Computed values

Q: What does r2SCAN meta-GGA give for the 193Ir Mössbauer spectrum of TiRhIr4 [Cmmm]?
A: The mean IS (vs. metallic Ir) is 0.52 mm/s.

Q: What does r2SCAN meta-GGA give for the 193Ir Mössbauer spectrum of RhIr3Si4 [Pm]?
A: The mean IS (vs. metallic Ir) is -0.48 mm/s.

Task: estimate the r2SCAN meta-GGA result for recoil-free γ-ray resonance absorption by iridium-193 in LiTi2CoIr2Al2 [P-4m2, tetragonal].
Answer: mean IS (vs. metallic Ir) 1.47 mm/s

Q: What does r2SCAN meta-GGA give for the 193Ir Mössbauer spectrum of Sc3Ir5B2 [P4/mbm]?
A: The mean IS (vs. metallic Ir) is 0.22 mm/s.

Task: estimate the r2SCAN meta-GGA result for recoil-free γ-ray resonance absorption by iridium-193 in Nb2RhIrSn2 [Pm, monoclinic].
Answer: mean IS (vs. metallic Ir) 1.12 mm/s

Q: What does r2SCAN meta-GGA give for recoil-free γ-ray resonance absorption by iridium-193 in ordered LaIr2Sb0.5As1.5 [P-4m2, tetragonal]?
A: The mean IS (vs. metallic Ir) is -0.63 mm/s.

Task: estimate the r2SCAN meta-GGA result for recoil-free γ-ray resonance absorption by iridium-193 in La2Ir4Ge3P [P-4m2, tetragonal].
Answer: mean IS (vs. metallic Ir) 0.03 mm/s

Q: What does r2SCAN meta-GGA give for recoil-free γ-ray resonance absorption by iridium-193 in Ir5Pt [P4/mmm, tetragonal]?
A: The mean IS (vs. metallic Ir) is -0.05 mm/s.

Q: What does r2SCAN meta-GGA give for recoil-free γ-ray resonance absorption by iridium-193 in HfIr2 [I41/amd, tetragonal]?
A: The mean IS (vs. metallic Ir) is 0.58 mm/s.

Task: estimate the r2SCAN meta-GGA result for recoil-free γ-ray resonance absorption by iridium-193 in CoRu2Ir3 [P21/m, monoclinic].
Answer: mean IS (vs. metallic Ir) 0.74 mm/s

Task: estimate the r2SCAN meta-GGA result for recoil-free γ-ray resonance absorption by iridium-193 in Zr2RhIr3Si4 [P-4m2, tetragonal].
Answer: mean IS (vs. metallic Ir) 0.97 mm/s

Q: What does r2SCAN meta-GGA give for the 193Ir Mössbauer spectrum of Ir2(SO4)3 [R-3]?
A: The mean IS (vs. metallic Ir) is -2.91 mm/s.

Q: What does r2SCAN meta-GGA give for recoil-free γ-ray resonance absorption by iridium-193 in VRhIr2 [Ama2, orthorhombic]?
A: The mean IS (vs. metallic Ir) is 0.89 mm/s.

Task: estimate the r2SCAN meta-GGA result for recoil-free γ-ray resonance absorption by iridium-193 in Sr2Ir3CuGa4 [P-4m2, tetragonal].
Answer: mean IS (vs. metallic Ir) 0.93 mm/s

Task: estimate the r2SCAN meta-GGA result for recoil-free γ-ray resonance absorption by iridium-193 in MgIr8 [I4/mmm, tetragonal].
Answer: mean IS (vs. metallic Ir) 0.15 mm/s

Q: What does r2SCAN meta-GGA give for recoil-free γ-ray resonance absorption by iridium-193 in CuIrS2 [P1, triclinic]?
A: The mean IS (vs. metallic Ir) is -0.71 mm/s.